At the PBE level, tantalum phosphide (P-6m2) shows a V/N of 16 A^3/atom.
At the PBE level, Cd2MgWO6 (I4/m) (in the Sr2MgWO6 lattice) shows a minimum optical phonon frequency ω_min at the Γ point (imaginary modes negative) of -176.5 cm⁻¹, a mean high-frequency relative permittivity of 6.189 and a static refractive index n(0) averaged over directions of 2.488.
At the PBEsol level, Sc3Ga5BAl3N12 (P31m) (-3% biaxial (10-10) strain at constant perpendicular cell length) shows a minimum optical phonon frequency ω_min at the Γ point (imaginary modes negative) of 73.06 cm⁻¹.
At the PBEsol level, MnNiC2O6 (R-3) shows a C44 of 49.08 GPa, a largest atomic spin magnetic moment of 4.073 μB, a ν_VRH of 0.304, a longitudinal wave velocity of the polycrystalline aggregate of 6.971 km s⁻¹, a polycrystalline shear wave velocity of 3.699 km s⁻¹ and a θ_D from the mean sound velocity of 584.2 K.
At the PBEsol level, W2MoO9 (P-3m1) (remark: doubtful: the gap is so narrow that the bands may be inverted) shows an effective mass of electrons of 0.21 m₀.
According to HSE06, Pb2TiZrO6 (I4mm) has a calculated minimum direct band gap of 4.053 eV.
According to PBEsol, Cd4GeSiO8 (P3m1) has a heat of formation of -1.6 eV per atom.
According to HSEsol, TiSi3O8 (C2/m) has a calculated energy gap of 3.5 eV.
According to PBEsol, HfTi2NiSi4 (Pm) (-1% [001] uniaxial strain) has a d_max from Si to its first coordination shell of 2.788 Å and an average Poisson strain of 0.365 %.
According to PBE, La3TiAl2O9 (P4/mmm) (remark: doubtful: it includes the strain energy of another functional's geometry) has a heat of formation of -3.2 eV per atom.
At the PBEsol level, In2Al5As5Sb2 (R3m) shows a D_calc of 4.500 g cm⁻³, a mean NN distance of 2.531 Å, a unit-cell parameter a of 4.169 Å, a c of 72.29 Å and a mean distance d_avg of the 4 nearest atoms from the In site of 2.707 Å.
At the PET-MAD-S 1.6 (machine-learned potential) level, SrAl2SnO6 (I-42m) (at p = 4 GPa) shows a V/N of 10 A^3/atom.
According to PBEsol+U, ScSn2VO6 (P4/mmm) has a V/N of 12 A^3/atom.
According to r²SCAN, Cd4Se3Te (Cm) (under +3.38% shear between [010] and [100]) has a mean NN distance of 2.676 Å, a shortest center-to-vertex distance in the Cd coordination polyhedron of 2.646 Å and a d_max from Cd to its first coordination shell of 2.827 Å.
At the MACE-MPA-0 (machine-learned potential) level, Mn2PtPdNi4 (Pmmm) shows a bulk modulus K of 180 GPa.
At the r²SCAN level, MnFe2Co (P-6m2) shows a N(E) within ~0.2 eV of E_F of 1.063 states/eV per atom, an average Fermi velocity of 2.632 10⁵ m/s, a spin polarization around the Fermi energy of -73.55 % and a largest atomic spin magnetic moment of 3.511 μB.